First-principles data

unsupported 8-cation-layer (101) slab cleaved from ferroelectric o-ZrO2 (Pca21), polarization along c, fluorine substituted for oxygen 2:1 on both surfaces, 3 O replaced per surface per 37 Å² cell by r²SCAN+rVV10 (remark: not checked against measurements; it may have no barrier to the lower form; only metastable) => polar displacement ratio u_mid/u_bulk (mid-film component along u_bulk) 54 %, magnitude of the cation off-centring relative to the anions, parallel to the surface, at the centre of the film 0.146 Å, u_cation − u_anion at the slab center, projected on the normal pointing to the positive face 0.074 Å
low-cristobalite SiO2(101) carrying 4.9 single silanol (≡Si–OH) sites per nm², etch step (*O)3SiBr + H2O(g) → (*O)3Si(OH) + HBr(g) (H2O replacing Br), in-plane cell area of 1.63 nm² by transition-state theory on HSE06-D3(BJ)//r²SCAN+rVV10 with a CCSD(T) cluster correction (remark: r2SCAN+rVV10 missed its lab check on barriers; a higher saddle may lie on the way) => log10 of the reaction rate per free site in s⁻¹ from the gas phase at 1 Torr and 25 °C -8.8, log10 of the reaction rate per free site in s⁻¹ from the gas phase at 1 Torr and 250 °C -4.5, log10 of the reaction rate per free site in s⁻¹ from the gas phase at 1 Torr and 600 °C -2.2, log10 of the elementary-step rate constant in s⁻¹ from the adsorbed state at T = 25 °C -7.6, log10 of the elementary-step rate constant in s⁻¹ from the adsorbed state at T = 250 °C 0.5, log10 of the elementary-step rate constant in s⁻¹ from the adsorbed state at T = 600 °C 4.7
ZrAuGa in P-6m2, r2SCAN structure by HSE06 + Boltzmann transport with a constant mean free path (remark: not checked against measurements) => orbital contribution to the transverse MR ratio (3-axis avg., B·λ = 100 T·nm) 0.95 %, orbital contribution to the transverse MR ratio (3-axis avg., B·λ = 1000 T·nm) 48 %, longitudinal orbital magnetoresistance Δρ/ρ at Bℓ = 100 T nm, averaged over three axes 0.38 %, longitudinal orbital magnetoresistance Δρ/ρ at Bℓ = 1000 T nm, averaged over three axes 13 %
the reaction CH2CCCH* → CH2CC* + CH* on Rh(211) by optB88-vdW//rev-vdW-DF2 (remark: not checked against measurements) => reaction energy with each species adsorbed separately -0.50 eV
4H-silicon carbide in P63mc, #186, W at an interstitial site (W_i), 4H polytype, charge state 0 by r2SCAN (remark: such values missed their lab check; the frozen core may make Si's shifts 10 to 20% too large) => Si 2p binding-energy shift from the defect-free crystal in the initial-state approximation (average of 3 atoms 2.2 Å from the defect center) 0.30 eV, Si 2p binding-energy shift from the defect-free crystal in the initial-state approximation (average of 2 atoms 2.4 Å from the defect center) 0.18 eV, Si 2p binding energy shift relative to defect-free bulk in the initial-state approximation (single atom 2.5 Å from the defect centre) 0.18 eV, Si 2p binding-energy shift from the defect-free crystal in the initial-state approximation (average of 3 atoms 3.7 Å from the defect center) -0.05 eV, Si 2p binding energy shift relative to defect-free bulk in the initial-state approximation (single atom 4.0 Å from the defect centre) -0.21 eV
dissociation of IrI4 into IrI3 and I in the gas phase by r²SCAN-D4//ωB97X-D3(BJ) (remark: not checked against measurements; a ground state's spin is unsure) => bond dissociation energy at 0 K 2.20 eV
amorphous InZnO_x (In/Zn = 5/1), O atom (bonded to 3 In; 3.41 Å from the defect) at an O vacancy holding one H (charge +1; as H on metal; the missing O was bonded to 3 In; nearest metals In at 2.1 Å, In at 2.3 Å, In at 2.5 Å, In at 3.1 Å and In at 3.2 Å) by r2SCAN (remark: not checked against measurements; a learned potential made the glass; without the cell's charged background, about 0.2 eV higher per unit of positive charge; with the core hole its sign may differ) => O 1s binding energy shift in the initial-state approximation, relative to the O mean in the pristine film -0.16 eV, ΔEB(O 1s, initial state) with respect to the same site in the defect-free cell 0.08 eV
wurtzite ZnO in P63mc, N on O's site next to N on O's site, charge +1, spin 1/2, about C1 symmetry, nucleus: Zn with 3 O at 1.92 to 1.93 Å and 1 N at 2.16 Å, 2.16 Å from the atom with the most spin by r²SCAN on HSE06 geometries (remark: this charge is never the stable one; the isotropic part lacks core polarization) => ⁶⁷Zn Fermi contact parameter a 13.8 MHz, b(⁶⁷Zn) (hyperfine convention A∥ = a + 2b) 1.97 MHz
anion-substituted WZ AlN ([P] = 8.33% of anions), Al48P4N44 supercell, cell shape and volume relaxed to zero stress by HSE06 (remark: not checked against measurements) => a-axis lattice parameter 3.167 Å, lattice constant c 5.064 Å
tetragonal (P42/nmc) phase of Hf0.5Zr0.5O2 doped with Ga on 6.25% of cation sites, with 1.56% of the O sites vacant for charge compensation, film constrained in plane to the (001) net of the polar phase, biaxially strained by -2%, own lowest-energy orientation, alloy modeled by one Hf15Zr15Ga2O63 SQS by r²SCAN+rVV10 (remark: the tetragonal cell is distorted, and is tetragonal only on average) => cell volume normalized per cation site 33.01 Å3, average in-plane normal stress, (σ1 + σ2)/2, tension positive -3.5 GPa
diamond-cubic germanium, substitutional S atom (S_Ge) by DD-RSH-CAM (remark: an unsure finite-size correction; spin-orbit coupling matters here, and is left out; a charge may not be stable; this method missed its lab check) => double donor level (+2/+1) above Ev 0.09 eV, double donor level (+2/+1) below Ec 0.62 eV, transition level (0/-2) above Ev 0.69 eV, transition level (0/-2) below Ec 0.02 eV; vs expt.: Ge (Fd-3m): defect level below the conduction band = 280 meV (for S, substitutional double donor, neutral state D0 (0/+)), defect level below the conduction band = 590 meV (for S, double donor, singly ionised state D+ (+/++), substitutional)
reaction Ru(C2H5)Cp(CO)2* → RuCp(CO)2* + C2H5* on Ru(0001) precovered with 1.3 (Cp) per nm², A = 1.59 nm² by rev-vdW-DF2 (remark: this method missed its lab check on clean surfaces' barriers) => transition-state energy relative to the adsorbed reactant 0.43 eV, transition-state energy referenced to the vapour-phase reactant -2.31 eV, transition-state destabilization relative to the clean surface, both energies referenced to the gas (positive = less stable) 0.06 eV
hydrogenated amorphous silicon carbide (SiC:H) with 42% H (modelled as Si40C44H60), one He atom, at one cell's bottleneck, in a ring of 9 Si and 9 C atoms, centred 1.66 Å from the nearest atom of the undisturbed glass, closest contact He to H 1.94 Å by r²SCAN+rVV10 (remark: the glass is a bond-switching model) => hop length d over the migration barrier 4.7 Å, max. net displacement of a matrix atom in the diffusion jump 0.3 Å, diffusion barrier of that individual hop from its less stable site, with coarser settings 0.45 eV, single-hop migration barrier from the deeper site (coarser settings) 0.62 eV
H3PO4-promoted aqueous-phase hydrolysis of the Si-N linkage in the Si(NH2)3-NHSi(CH3)3 cluster representing SiCN, 3 additional explicit H₂O, etchant at 1 mol L⁻¹, associative reaction path by ωB97M-V/C-PCM//B3LYP-D4 (remark: this method missed its lab check; the vibrations don't confirm a saddle; probably overstates the barrier, as another protonated group would leave first; ωB97M-V's Si-N barriers are far below those from measured etch rates) => ΔG‡ at 25 °C (maximum rise in G from the reactants or any prior on- or off-path minimum) 88.7 kJ/mol, log10 of the reaction rate per bond in 1/s from the Eyring equation at 25 °C with 1 M etchant -2.7
TaF4(ads) on nitrogen-terminated ε-TaN(10-11) by rev-vdW-DF2 (remark: this method missed its lab check on binding energies) => harmonic Gibbs free energy of adsorption at 10 Pa and 200 °C -2.96 eV, harmonic Gibbs free energy of adsorption at 10 Pa and 300 °C -2.66 eV, harmonic Gibbs free energy of adsorption at 10 Pa and 400 °C -2.37 eV
otherwise H-covered Si(111), reaction Ge2H6(g) → Ge2H5* + H* (dissociative adsorption) at two neighbouring top atoms (bare Si and bare Si), 1.15 nm² cell by transition-state theory on HSE06-D3(BJ)//r²SCAN+rVV10 (remark: r2SCAN+rVV10 missed its lab check on barriers) => log10 k_ads→TS (k in s⁻¹) at 800 °C 11.7, log10 k_ads→TS (k in s⁻¹) at 1000 °C 11.7
reaction C2H5(g) + e⁻ → CH3CH⁻(g) + H(g), parent molecule: ethyl radical by PBE0-D3(BJ)//ωB97X-D3(BJ) (remark: not checked against measurements) => thermochemical onset at 0 K 4.26 eV
amorphous InGaZnO4 with 6.9 OH groups/nm², W atom (in F5W; bonded to 5 F, and to 2 O of the surface) of the adsorbed product of the step O-H* + WF6 → O-WF5* + HF, surface coverage 0.86 nm⁻² by r²SCAN ΔSCF on r²SCAN+rVV10 geometries (remark: its lab check passed, but had no case like this; one small patch, and a learned potential made the glass; the surface is metastable, as it has a lower form; its calibration, in a metal, may not carry over; the product may have lower forms; less sure, as electrons probably drifted into a level that the hole pulls down; functionals disagree widely; less sure for a transition metal in a compound) => W 4f7/2 binding energy (referenced to the vacuum level of the adsorbate-free surface, calibrated to one measured line) 41.98 eV
aqueous Si(OH)3-CH2SiH3 + F⁻ reaction (Si-C cleavage, SiC or SiCO cluster model), 2 additional explicit H₂O, etchant at 1 mol L⁻¹, associative reaction path by PBE0-D3(BJ)/SMD//B3LYP-D4 (remark: this method missed its lab check; the change with temperature is unreliable) => log10 of the reaction rate per bond in 1/s from the Eyring equation at 80 °C with 1 M etchant -5.9
TiO2:Nd,H (rutile, 1 Nd_Ti + 1 H_i in 8 f.u.), lowest in energy of the configurations sampled, zero-stress P1 structure, undistorted rutile axes a ≤ b, monodomain at 0 K with strain held fixed by LDA (remark: the same calculation in r2SCAN+rVV10 missed its lab check; the rutile cell is partly reconstructed; the cell is polar, so this may be a frozen ferroelectric's response; undoped rutile TiO2 comes out much too soft) => mean static dielectric constant ε0 49.4, static εr (E ∥ a) 41.0, εb(0) 47.3, zero-frequency relative permittivity for E ∥ c 59.8
amorphous Ta2O5 with 4.7 OH per nm², reaction O-H* + Ru(tmm)(CO)3 → O-Ru(CO)3(tmm·H)* (Ru(tmm)(CO)3 = tricarbonyl(trimethylenemethane)ruthenium) at a full inhibitor layer of ethanol (bound by EtOH + OH* → C2H5O* + H2O; 4.7 per nm²), less one molecule per cell,, 1.27 nm² cell, gas at 10 Pa by transition-state theory on rev-vdW-DF2//r²SCAN+rVV10 (remark: not checked against measurements; one patch of a glass that a learned potential made; the slab has a lower form; with estimated vibrations) => Arrhenius activation energy of the reaction from the adsorbed state at 250 °C 1.18 eV, log k (base 10, k in s⁻¹) for the surface reaction from the adsorbed state at 250 °C 0.9, log10 of the reverse rate constant in s⁻¹ at 250 °C 1.4, log10 of the forward turnover frequency in s⁻¹ at 250 °C, neglecting the reverse reaction -8.4
AlN in P63mc, ordered alloy with Y on 1 of 4 Al sites, wurtzite structure, neutral Al3YN4 cell of symmetry P3m1, Y fills whole (0001) planes, in tension along [0001], other stresses relaxed by r2SCAN => separation of the yttrium–nitrogen neighbours most extended by the load at 0% applied tensile strain 2.356 Å, separation of the yttrium–nitrogen neighbours most extended by the load at 1% applied tensile strain 2.368 Å, separation of the yttrium–nitrogen neighbours most extended by the load at 2.5% applied tensile strain 2.390 Å, separation of the yttrium–nitrogen neighbours most extended by the load at 5% applied tensile strain 2.437 Å, separation of the yttrium–nitrogen neighbours most extended by the load at 7.5% applied tensile strain 2.498 Å, separation of the yttrium–nitrogen neighbours most extended by the load at 10% applied tensile strain 2.582 Å
the reaction Ru(acac)2(CO)2* + H* → Ru(acac)(CO)2* + Hacac* on Ru/Si-terminated CsCl-type RuSi(110), Hacac: acetylacetone (enol), acac: acetylacetonate by rev-vdW-DF2 (remark: this method puts whole depositions too far uphill) => reaction energy with each species adsorbed separately -1.56 eV
w-MgSe with a 180° domain wall on (10-10), zigzag inversion domain boundary IDB* by PBEsol (remark: not checked against measurements) => σDW 72.6 mJ/m², domain-wall sideways-motion barrier per unit area (entire wall advancing one step) 162.5 mJ/m², polarisation difference between the two domains separated by the wall 99.9 μC/cm2